Simulation summary

| formula | symmetry | method | remark | mixing enthalpy with respect to C2 Cd$_2$Sn$_2$PAs$_3$ and C2 Cd$_2$Pb$_2$PAs$_3$ [meV per atom] |
|---|---|---|---|---|
| Cd$_2$SnPbPAs$_3$ | P1, #1 | TPSSh | doubtful: it includes the strain energy of another functional's geometry | 0.577 |